We ran HSE06 on ScAg2In4 (P4/mmm) and found that its formation energy is -0.23 eV/atom.
When silver bismuthate (C2/m) is calculated with r²SCAN+D4, the formation energy is -0.70 eV/atom.
We ran HSE06 on MgCdZnO3 (Cm) and found that its formation energy is -1.74 eV/atom.
We ran SCAN on ZrNiCuAl (P-3m1) (remark: doubtful: it includes the strain energy of another functional's geometry) and found that its formation energy is -0.61 eV/atom.
When Ba2SrMg (P4/mmm) is calculated with rMS-RPBEl, the formation energy is -0.03 eV/atom.
When TiGe3 (I4/mmm) is calculated with PET-OMAD-S (machine-learned potential), the formation energy is -0.17 eV/atom.
When Ti4IrAu (P4/mmm) is calculated with HSE06, the formation energy is -0.61 eV/atom.
When LaInAl3 (I4mm) is calculated with OFR2, the formation energy is -0.35 eV/atom.